First-principles data

Formula  System  Theory  Remark  Result
(101)-oriented α-cristobalite SiO2 capped with 4.9 Cl atoms per nm² of surface  reaction Cl* + BuSH → SBu* + HCl (BuSH = butanethiol), 10 Pa gas pressure, 1.63 nm² cell  transition-state theory on optB88-vdW//r2SCAN+rVV10  r2SCAN+rVV10 missed its lab check on sticking probabilities  log10 of net reaction events per site per second at 150 °C, disregarding competing reactions -12.5; log10 of net reaction events per site per second at 250 °C, disregarding competing reactions -10.3; log10 of net reaction events per site per second at 350 °C, disregarding competing reactions -8.8; log10 of net reaction events per site per second at 450 °C, disregarding competing reactions -7.7
amorphous Si3N4 with 4.3 NH2 and 4.3 NH per nm²  reaction N-H* + Mo(PhEt)2 → N-Mo(PhEt)(PhEt·H)* (Mo(PhEt)2 = bis(ethylbenzene)molybdenum), 1.16 nm² cell, gas at 10 Pa  transition-state theory on ωB97M-V//r2SCAN+rVV10  r2SCAN+rVV10 missed its lab check on sticking probabilities; a lower path may exist; a structure isn't fully relaxed; crowded by its periodic images; its edge-sharing tetrahedra may be unusually reactive; one patch of a glass that a learned potential made; the product can fall back, so it assumes a further step that takes 1 s; the slab has a lower form; with estimated vibrations  log10 of net reaction events per site per second at 150 °C, disregarding competing reactions -19.0; log10 of net reaction events per site per second at 250 °C, disregarding competing reactions -18.4; log10 of net reaction events per site per second at 350 °C, disregarding competing reactions -18.0; log10 of net reaction events per site per second at 450 °C, disregarding competing reactions -17.7
clean molybdenum (110) surface  reaction Hf(OiPr)4 → C12H27HfO4* + H* (by C-H scission; Hf(OiPr)4 = tetraisopropoxohafnium), 10 Pa gas pressure, 1.54 nm² cell  transition-state theory on r2SCAN+rVV10  this method missed its lab check on sticking probabilities; with estimated vibrations  log10 of net reaction events per site per second at 150 °C, disregarding competing reactions 4.1; log10 of net reaction events per site per second at 250 °C, disregarding competing reactions 4.1; log10 of net reaction events per site per second at 350 °C, disregarding competing reactions 4.0; log10 of net reaction events per site per second at 450 °C, disregarding competing reactions 4.0
Cu2O(100) with a bridging OH density of 5.6 nm⁻², as a model of the native oxide on Cu  reaction O-H* + MoF6 → O-MoF5* + HF, 10 Pa gas pressure, 1.43 nm² cell  transition-state theory on HSE06-D3(BJ)//r2SCAN+rVV10  r2SCAN+rVV10 missed its lab check on sticking probabilities; a spin crossing wasn't calculated; a structure isn't fully relaxed; an electron probably moves on adsorption; its electronic state is in doubt; the adsorbed molecule is an ion  log10 of net reaction events per site per second at 150 °C, disregarding competing reactions 4.1; log10 of net reaction events per site per second at 250 °C, disregarding competing reactions 4.2; log10 of net reaction events per site per second at 350 °C, disregarding competing reactions 4.2; log10 of net reaction events per site per second at 450 °C, disregarding competing reactions 4.1
amorphous Al2O3 with 7.2×10¹⁴ OH/cm²  reaction O-H* + AlMe2(OiPr) → O-AlMe(OiPr)* + CH4 (AlMe2(OiPr) = isopropoxodimethylaluminium) at a full inhibitor layer of aniline (bound by aniline + OH* → C6H6N* + H2O; 4.5 per nm²), less one molecule per cell,, 10 Pa gas pressure, 1.11 nm² cell  transition-state theory on optB88-vdW//r2SCAN+rVV10  not checked against measurements; an unconfirmed saddle; one patch of a glass that a learned potential made; other bonds change too; the slab has a lower form; with estimated vibrations  log10 of net reaction events per site per second at 150 °C, disregarding competing reactions -1.3; log10 of net reaction events per site per second at 250 °C, disregarding competing reactions -2.3; log10 of net reaction events per site per second at 350 °C, disregarding competing reactions -3.0
hydroxylated m-ZrO2(-111) with 4.5 bridging OH/nm²  reaction O-H* + Hf(MeCp)2Me(OMe) → O-Hf(MeCp)2(OMe)* + CH4 (Hf(MeCp)2Me(OMe) = methoxo(methyl)bis(methylcyclopentadienyl)hafnium), 10 Pa gas pressure, 1.33 nm² cell  transition-state theory on rev-vdW-DF2//r2SCAN+rVV10  this method missed its lab check on sticking probabilities; includes a rearrangement of the surface; other bonds change too; with estimated vibrations  log10 of net reaction events per site per second at 150 °C, disregarding competing reactions 3.0; log10 of net reaction events per site per second at 250 °C, disregarding competing reactions 1.6; log10 of net reaction events per site per second at 350 °C, disregarding competing reactions 0.7; log10 of net reaction events per site per second at 450 °C, disregarding competing reactions 0.0
bare TiN(100)  reaction [C4H9S]* + Ru(EtCp)2 → EtCp* + [C4H9S]Ru(EtCp) (Ru(EtCp)2 = bis(ethylcyclopentadienyl)ruthenium) at a full inhibitor layer of butanethiol (bound by BuSH → C4H9S* + ½ H2; 5.6 per nm²), 1.78 nm² cell, gas at 10 Pa  transition-state theory on r2SCAN+rVV10  not checked against measurements; from a constrained structure, not a true saddle; its electronic state is in doubt; the final products' energy is unknown; the reference layer relaxed to a lower form; with estimated vibrations  log10 of net reaction events per site per second at 150 °C, disregarding competing reactions -86.4; log10 of net reaction events per site per second at 250 °C, disregarding competing reactions -70.0; log10 of net reaction events per site per second at 350 °C, disregarding competing reactions -58.9
amorphous HfO2 with 6.7×10¹⁴ OH/cm²  reaction O-H* + HfCp2Cl2 → O-Hf(C5H5)Cl2* + CpH (HfCp2Cl2 = dichlorobis(cyclopentadienyl)hafnium) at a full inhibitor layer of acetylacetone (enol) (bound by Hacac + OH* → C5H7O2* + H2O; 3.3 per nm²), less one molecule per cell,, 10 Pa gas pressure, 1.19 nm² cell  transition-state theory on rev-vdW-DF2//r2SCAN+rVV10  not checked against measurements; from a constrained structure, not a true saddle; one patch of a glass that a learned potential made; with estimated vibrations  log10 of net reaction events per site per second at 150 °C, disregarding competing reactions -27.1; log10 of net reaction events per site per second at 250 °C, disregarding competing reactions -22.3; log10 of net reaction events per site per second at 350 °C, disregarding competing reactions -19.1
clean ruthenium (0001) surface  reaction RuO4 → RuO3* + O* at a full inhibitor layer of acetylacetone (enol) (bound by Hacac → C5H7O2* + ½ H2; 2.5 per nm²), 10 Pa gas pressure, 1.57 nm² cell  transition-state theory on optB88-vdW//r2SCAN+rVV10  not checked against measurements; its electronic state is in doubt; the inhibitors move aside, over an unknown barrier; with estimated vibrations  log10 of net reaction events per site per second at 150 °C, disregarding competing reactions 4.3; log10 of net reaction events per site per second at 250 °C, disregarding competing reactions 4.3; log10 of net reaction events per site per second at 350 °C, disregarding competing reactions 4.2
clean tungsten (110) surface  reaction [C5H4N]* + Mo(CO)6 → [C5H4N]Mo(CO)5* + CO at a full inhibitor layer of pyridine (bound by pyridine → C5H4N* + ½ H2; 4.7 per nm²), 10 Pa gas pressure, 1.48 nm² cell  transition-state theory on optB88-vdW//r2SCAN+rVV10  not checked against measurements; a higher saddle may lie on the way; with estimated vibrations  log10 of net reaction events per site per second at 150 °C, disregarding competing reactions -34.5; log10 of net reaction events per site per second at 250 °C, disregarding competing reactions -28.4; log10 of net reaction events per site per second at 350 °C, disregarding competing reactions -24.2
clean cobalt (0001) surface  reaction Ru(EtCp)2 → C14H17Ru* + H* (by C-H scission; Ru(EtCp)2 = bis(ethylcyclopentadienyl)ruthenium) at a full inhibitor layer of ethanol (bound by EtOH → C2H5O* + ½ H2; 5.4 per nm²), less one molecule per cell,, 10 Pa gas pressure, 1.47 nm² cell  transition-state theory on r2SCAN+rVV10  not checked against measurements; an unconfirmed saddle; assumes that the H is carried off; the reference layer relaxed to a lower form; with estimated vibrations  log10 of net reaction events per site per second at 150 °C, disregarding competing reactions -10.3; log10 of net reaction events per site per second at 250 °C, disregarding competing reactions -8.6; log10 of net reaction events per site per second at 350 °C, disregarding competing reactions -7.4
amorphous InGaZnO4 with 6.9×10¹⁴ OH/cm²  reaction O-[C3H9Si]* + Ru(EtCp)2 → O-Ru(EtCp)* + [C3H9Si]EtCp (Ru(EtCp)2 = bis(ethylcyclopentadienyl)ruthenium) at a full inhibitor layer of (dimethylamino)trimethylsilane (bound by SiMe3(NMe2) + H* → SiC3H9* + C2H7N; 3.4 per nm²), less one molecule per cell,, 10 Pa gas pressure, 1.16 nm² cell  transition-state theory on r2SCAN+rVV10  not checked against measurements; from a constrained structure, not a true saddle; one patch of a glass that a learned potential made; the final products' energy is unknown; the slab has a lower form; with estimated vibrations  log10 of net reaction events per site per second at 150 °C, disregarding competing reactions -64.7; log10 of net reaction events per site per second at 250 °C, disregarding competing reactions -52.6; log10 of net reaction events per site per second at 350 °C, disregarding competing reactions -44.4
amorphous TiO2 with 4.1×10¹⁴ OH/cm²  reaction butanal → C4H7O* + H* (as an enolate), 10 Pa gas pressure, 1.46 nm² cell  transition-state theory on rev-vdW-DF2//r2SCAN+rVV10  this method missed its lab check on sticking probabilities; a by-product's leaving isn't counted; one patch of a glass that a learned potential made; the product can fall back, so it assumes a further step that takes 1 s; with estimated vibrations  log10 of net reaction events per site per second at 150 °C, disregarding competing reactions -10.1; log10 of net reaction events per site per second at 250 °C, disregarding competing reactions -10.9; log10 of net reaction events per site per second at 350 °C, disregarding competing reactions -11.4; log10 of net reaction events per site per second at 450 °C, disregarding competing reactions -11.8
amorphous Ta2O5 with 4.7×10¹⁴ OH/cm²  reaction O-H* + MoCl5 → O-MoCl4* + HCl at a full inhibitor layer of butanethiol (bound by BuSH + OH* → C4H9S* + H2O; 3.1 per nm²), 10 Pa gas pressure, 1.27 nm² cell  transition-state theory on HSE06-D3(BJ)//r2SCAN+rVV10  not checked against measurements; from a constrained structure, not a true saddle; one patch of a glass that a learned potential made; other bonds change too; the reference layer relaxed to a lower form; the slab has a lower form; with estimated vibrations  log10 of net reaction events per site per second at 250 °C, disregarding competing reactions 4.1; log10 of net reaction events per site per second at 400 °C, disregarding competing reactions 4.1; log10 of net reaction events per site per second at 550 °C, disregarding competing reactions 4.0
clean copper (111) surface  reaction RuO4 → RuO3* + O* at a full inhibitor layer of 1,3-dimethylimidazol-2-ylidene (bound by IMe → C5H7N2* + ½ H2; 3.4 per nm²), 10 Pa gas pressure, 1.48 nm² cell  transition-state theory on optB88-vdW//r2SCAN+rVV10  not checked against measurements; the inhibitors move aside, over an unknown barrier; the product can fall back, so it assumes a further step that takes 1 s; with estimated vibrations  log10 of net reaction events per site per second at 150 °C, disregarding competing reactions -4.2; log10 of net reaction events per site per second at 250 °C, disregarding competing reactions -3.3; log10 of net reaction events per site per second at 350 °C, disregarding competing reactions -2.6